First-principles data

When MgFe<sub>2</sub>As<sub>2</sub> (magnesium iron arsenide) (P4<sub>2</sub>/nmc, tetragonal) is calculated with r²SCAN, the calculated band gap is 0.48 eV.

We ran DD-r2SCANH with spin-orbit coupling on Cs<sub>2</sub>GeCl<sub>2</sub>F<sub>2</sub> (Fmm2, orthorhombic) and found that its calculated band gap is 6.54 eV.

We ran HSE on CsInSb<sub>4</sub> (cesium indium antimonide) (Fdd2, orthorhombic) and found that its calculated band gap is 0.78 eV.

When Be<sub>2</sub>GeSiN<sub>4</sub> (Pmn2<sub>1</sub>, orthorhombic) is calculated with DD-RSH-CAM with spin-orbit coupling, the calculated band gap is 6.64 eV.

When HfNb<sub>4</sub>O<sub>8</sub> (hafnium niobium oxide) (P6<sub>3</sub>/mmc, hexagonal) is calculated with HSE, the calculated band gap is 1.55 eV.

When Cs<sub>2</sub>HgSiTe<sub>4</sub> (C2, monoclinic) is calculated with DD-r2SCANH with spin-orbit coupling, the calculated band gap is 2.24 eV.

When LuZn<sub>3</sub>Hf<sub>3</sub>F<sub>21</sub> (lutetium zinc hafnium fluoride) (Cmc2<sub>1</sub>, orthorhombic) is calculated with PBE0, the calculated band gap is 9.13 eV.

When AgBiO<sub>2</sub> (silver bismuth oxide) (P2<sub>1</sub>/m, monoclinic) is calculated with DD-RSH-CAM with spin-orbit coupling, the calculated band gap is 2.95 eV.